Simulation summary

| Formula | Symmetry | System | Functional | Remark | Result |
|---|---|---|---|---|---|
| hexagonal Zr3O(11-20) | No. 182 | 8.4 Å film | hybrid DFT (HSE06) | doubtful: it includes the strain energy of another functional's geometry | surface energy 2.42 J/m^2 |
| tetragonal Ba2ScO4 | No. 139 | - | OFR2 | - | D(E) averaged from about 0.2 eV below to about 0.2 eV above E_F 1.173 states/eV per atom |
| MnP-type platinum monogermanide(110) | - | 6.2 Å film | DFT (PBEsol) | - | E_vac − E_F 4.77 eV |
| TiAl3-type VPt3(100) | - | 3.8 Å film | DFT (PBEsol) | - | ⟨d_NN⟩ 2.516 angstrom; vertical distance between the film's topmost and bottommost nuclei 2.289 angstrom; shortest interatomic contact 2.478 angstrom |
| In2Ga2S3Se3 | C2 | (100) surface, 19.0 Å film | DFT (PBEsol) | - | conduction band minimum below the vacuum level 5.44 eV |
| monoclinic strontium metatantalate(010) | No. 12 | 3.9 Å film | hybrid DFT (HSE06) | - | ionisation energy 8.14 eV |
| orthorhombic SnCSi6 | No. 24 | - | DFT (LDA) | - | computed band gap 0.00 eV |
| tetragonal CaRhGe3 | No. 107 | zirconium atom occupying a calcium lattice site, 1 in 5 | revTPSS | doubtful: it includes the strain energy of another functional's geometry | ΔE_sub 0.72 eV |
| CaPt7Sb2P2 | I4/mmm | neutral Sb vacancy, 24-atom cell | DFT (r2SCAN) | - | average outward breathing displacement of the defect's nearest neighbours 0.010 angstrom; largest atomic shift in the host crystal 0.088 angstrom |
| hexagonal W2Fe3P(10-10) | No. 194 | 12.3 Å film | PBEsol+DMFT | - | largest persistent d-electron local moment in the paramagnet 1.784 Bohr magnetons; largest equal-time local magnetic moment of any d shell 2.324 Bohr magnetons; quasiparticle mass renormalization 2.161 |
| LiZnBO3 | P-1 | neutral Li-on-Zn antisite (3-fold site), 48-atom cell, from the pure elements | DFT (PBEsol) | - | E_f 0.48 eV |
| cubic LaYPdCu(110) | No. 216 | 10.0 Å film | DFT (PBEsol) | doubtful | D(E) averaged from about 0.2 eV below to about 0.2 eV above E_F 0.775 states/eV per atom |